Relaxed structures from a DFT study of HI adsorbed on Ir(111) precovered with 1.9 (EtCp) per nm²

They can include metastable forms and reference structures, such as a clean host or a free molecule. Learned potentials proposed many of the starting structures, and made any amorphous part.

A slab (C21H27Ir150), relaxed in rev-vdW-DF2 with the first 100 atoms held:
198
Lattice="13.643 0 0 -6.8215 11.8152 0 0 0 30" pbc="T T F"
Ir 1.364 0.788 6
Ir 4.093 0.788 6
Ir 6.821 0.788 6
Ir 9.55 0.788 6
Ir 12.279 0.788 6
Ir 0 3.151 6
Ir 2.729 3.151 6
Ir 5.457 3.151 6
Ir 8.186 3.151 6
Ir 10.914 3.151 6
Ir -1.364 5.514 6
Ir 1.364 5.514 6
Ir 4.093 5.514 6
Ir 6.822 5.514 6
Ir 9.55 5.514 6
Ir -2.729 7.877 6
Ir 0 7.877 6
Ir 2.729 7.877 6
Ir 5.457 7.877 6
Ir 8.186 7.877 6
Ir -4.093 10.24 6
Ir -1.364 10.24 6
Ir 1.364 10.24 6
Ir 4.093 10.24 6
Ir 6.822 10.24 6
Ir 0 0 8.228
Ir 2.729 0 8.228
Ir 5.457 0 8.228
Ir 8.186 0 8.228
Ir 10.914 0 8.228
Ir -1.364 2.363 8.228
Ir 1.364 2.363 8.228
Ir 4.093 2.363 8.228
Ir 6.822 2.363 8.228
Ir 9.55 2.363 8.228
Ir -2.729 4.726 8.228
Ir 0 4.726 8.228
Ir 2.729 4.726 8.228
Ir 5.457 4.726 8.228
Ir 8.186 4.726 8.228
Ir -4.093 7.089 8.228
Ir -1.364 7.089 8.228
Ir 1.364 7.089 8.228
Ir 4.093 7.089 8.228
Ir 6.821 7.089 8.228
Ir -5.457 9.452 8.228
Ir -2.729 9.452 8.228
Ir 0 9.452 8.228
Ir 2.729 9.452 8.228
Ir 5.457 9.452 8.228
Ir 0 1.575 10.456
Ir 2.729 1.575 10.456
Ir 5.457 1.575 10.456
Ir 8.186 1.575 10.456
Ir 10.914 1.575 10.456
Ir -1.364 3.938 10.456
Ir 1.364 3.938 10.456
Ir 4.093 3.938 10.456
Ir 6.822 3.938 10.456
Ir 9.55 3.938 10.456
Ir -2.729 6.301 10.456
Ir 0 6.301 10.456
Ir 2.729 6.301 10.456
Ir 5.457 6.301 10.456
Ir 8.186 6.301 10.456
Ir -4.093 8.665 10.456
Ir -1.364 8.665 10.456
Ir 1.364 8.665 10.456
Ir 4.093 8.665 10.456
Ir 6.821 8.665 10.456
Ir -5.457 11.027 10.456
Ir -2.729 11.027 10.456
Ir 0 11.027 10.456
Ir 2.729 11.027 10.456
Ir 5.457 11.027 10.456
Ir 1.364 0.788 12.684
Ir 4.093 0.788 12.684
Ir 6.821 0.788 12.684
Ir 9.55 0.788 12.684
Ir 12.279 0.788 12.684
Ir 0 3.151 12.684
Ir 2.729 3.151 12.684
Ir 5.457 3.151 12.684
Ir 8.186 3.151 12.684
Ir 10.914 3.151 12.684
Ir -1.364 5.514 12.684
Ir 1.364 5.514 12.684
Ir 4.093 5.514 12.684
Ir 6.822 5.514 12.684
Ir 9.55 5.514 12.684
Ir -2.729 7.877 12.684
Ir 0 7.877 12.684
Ir 2.729 7.877 12.684
Ir 5.457 7.877 12.684
Ir 8.186 7.877 12.684
Ir -4.093 10.24 12.684
Ir -1.364 10.24 12.684
Ir 1.364 10.24 12.684
Ir 4.093 10.24 12.684
Ir 6.822 10.24 12.684
Ir -1.359 2.377 14.906
Ir 1.361 2.381 14.905
Ir 4.086 2.364 14.884
Ir 6.822 2.359 14.885
Ir 9.559 2.357 14.88
Ir -2.713 4.714 14.918
Ir 0.001 4.723 14.914
Ir 2.712 4.72 14.917
Ir 5.455 4.734 14.892
Ir 8.187 4.734 14.899
Ir -4.092 7.103 14.91
Ir -1.357 7.084 14.897
Ir 1.357 7.094 14.932
Ir 4.09 7.102 14.903
Ir 6.822 7.111 14.905
Ir -2.742 9.435 14.919
Ir 0.019 9.439 14.907
Ir 5.456 9.438 14.926
Ir 8.186 9.449 14.915
Ir 2.725 9.451 14.914
Ir -4.105 11.807 14.9
Ir -1.363 11.81 14.896
Ir 1.387 11.798 14.907
Ir 4.084 11.805 14.912
Ir 6.823 11.809 14.906
Ir 0.004 1.551 17.045
Ir 2.766 6.277 17.044
Ir 8.182 6.26 17.049
Ir -0.03 11.049 17.041
Ir 5.456 11.067 17.04
Ir 2.757 1.576 17.068
Ir 5.461 1.583 17.072
Ir 8.177 1.603 17.06
Ir 10.887 1.586 17.066
Ir 4.114 3.927 17.074
Ir 6.819 3.933 17.082
Ir 9.524 3.926 17.072
Ir -2.741 6.306 17.051
Ir -0.021 6.305 17.142
Ir 5.452 6.278 17.067
Ir 4.094 8.649 17.137
Ir -1.365 8.654 17.063
Ir -2.698 11.06 17.053
Ir -5.442 11.057 17.157
Ir -1.405 3.919 17.3
Ir 1.388 3.921 17.283
Ir -4.053 8.665 17.301
Ir 1.341 8.668 17.28
Ir 6.815 8.659 17.253
Ir 2.721 11.073 17.302
C -0.006 5.731 19.192
C 3.608 8.955 19.187
C -5.422 10.44 19.199
C 0.726 3.451 19.317
C -1.191 4.824 19.285
C 1.179 4.815 19.273
C 7.417 8.181 19.299
C 8.904 8.15 19.32
C 2.228 8.387 19.268
C -4.245 9.505 19.324
C 1.266 9.454 19.319
C 7.015 9.561 19.256
C 3.411 10.436 19.28
C -0.771 3.446 19.359
C 2.006 10.757 19.36
H 2.138 5.136 19.683
H -2.142 5.172 19.695
H 2.056 7.393 19.679
H 6.822 7.373 19.73
H 6.071 9.927 19.657
H -2.625 10.881 19.668
H 4.176 11.095 19.699
H 7.246 0.316 19.847
H 12.457 1.39 19.817
H 1.303 2.635 19.757
H -0.014 6.618 19.841
H -4.195 7.312 19.76
H 4.367 8.495 19.834
H 0.273 9.364 19.765
H -5.42 11.328 19.846
H 8.866 1.006 19.943
H 11.056 2.464 19.934
H -2.211 9.179 19.901
C -3.006 9.924 20.076
C 8.281 0.099 20.163
C 12.135 2.392 20.153
C -3.28 10.071 21.579
C -1.259 2.55 21.66
C 1.499 11.609 21.668
H -4.046 10.835 21.775
H -0.19 2.457 21.902
H 0.9 10.718 21.913
H -1.602 3.533 22.016
H -3.631 9.121 22.012
H 2.53 11.423 22.008
H -2.364 10.371 22.11
H 7.918 0.639 22.244
H 11.842 1.776 22.224
